Simulation summary

With OFR2, we obtain for a substitutional Ge impurity at the Cu site (GeCu) in CuPt₇ (Fm3̄m) (1 in 4) a DOS within ~0.4 eV of E_F of 1.125 states/eV per atom.
Calculations on a substitutional Te impurity at the Se site (TeSe) (next to 1 In and 3 Sn) in Sn₃In₃Se₈ (R3̄m) (1 in 16) with SCAN+rVV10 yield a DOS within ~0.4 eV of E_F of 0.373 states/eV per atom.
Calculations on Ag₃Mg₄Ge (R3̄m) with DFT-PBEsol yield a DOS within ~0.4 eV of E_F of 0.283 states/eV per atom.
Calculations on AlPtCa (P4/nmm) with DFT (r2SCAN) yield a DOS within ~0.4 eV of E_F of 0.488 states/eV per atom.
With hybrid DFT (HSE06), we obtain for a neutral Au vacancy (VAu) in AlAuNb (I4mm) (27-atom cell) a DOS within ~0.4 eV of E_F of 0.390 states/eV per atom.
With optPBE-vdW, we obtain for Ni₁₂Au₂Co₁₃ (Cm) (close pair) a DOS within ~0.4 eV of E_F of 1.139 states/eV per atom, a spin polarisation of the electronic states near the Fermi level of -66.11 %, a net magnetic moment of the simulation cell (spin only) of 28.18 μB and a largest atomic spin magnetic moment of 1.693 μB.
With r2SCAN+D3(BJ), we obtain for a neutral Ag vacancy (VAg) (6-fold site) in Al₇Ag₄Ca₃ (P1̄) (28-atom cell) a DOS within ~0.4 eV of E_F of 0.361 states/eV per atom.
Calculations on a substitutional Cd impurity at the Au site (CdAu) in Au₂Pt₃ (P3̄m1) (1 in 14) with rMS-RPBEl yield a DOS within ~0.4 eV of E_F of 0.915 states/eV per atom.
With hybrid DFT (HSE06), we obtain for a neutral Zn vacancy (8-fold site) in Mg5CuZn4 (P4/mmm) (40-atom cell) a DOS within ~0.4 eV of E_F of 0.257 states/eV per atom.
With DFT-PBEsol, we obtain for Se substituting for P in BaScP2O8 (P-3m1) (1 in 6) a DOS within ~0.4 eV of E_F of 0.575 states/eV per atom.
With HISS, we obtain for a substitutional Sr impurity at the Gd site (SrGd) in Gd₄Sb₃ (I4̄3d) (1 in 16) a DOS within ~0.4 eV of E_F of 0.266 states/eV per atom, a spin polarisation of the electronic states near the Fermi level of 88.22 %, a net magnetic moment of the simulation cell (spin only) of 116 μB and a largest atomic spin magnetic moment of 7.465 μB.
Calculations on a neutral Ti vacancy (VTi) (site 4 of 5) in Al₃NiTi₁₂ (P4/mmm) (32-atom cell) with DFT (r2SCAN) yield a DOS within ~0.4 eV of E_F of 1.207 states/eV per atom.
Calculations on a substitutional P impurity at the Si site (PSi) (site 8 of 8) in Si₄CGe₃ (Pmm2) (12.5% P) with hybrid DFT (HSE06) yield a DOS within ~0.4 eV of E_F of 0.073 states/eV per atom.
Calculations on a substitutional Ag impurity at the Fe site (AgFe) (next to 8 Fe) in triiron aluminide (Fe₃Al) (Fm3̄m) (1 in 24) with DFT (r2SCAN) yield a DOS within ~0.4 eV of E_F of 0.762 states/eV per atom, a spin polarisation of the electronic states near the Fermi level of -55.08 % and a largest atomic spin magnetic moment of 2.673 μB.
With DFT (r2SCAN), we obtain for a neutral vanadium vacancy (Vac_V) in GeCr₂VSe₆ (R3) (40-atom cell) a DOS within ~0.4 eV of E_F of 0.231 states/eV per atom, a spin polarisation of the electronic states near the Fermi level of 46.99 %, a net magnetic moment of the simulation cell (spin only) of 29.04 μB and a largest atomic spin magnetic moment of 3.090 μB.
With DFT (LDA), we obtain for Sc2ZrN3 (P-3m1) a DOS within ~0.4 eV of E_F of 0.179 states/eV per atom.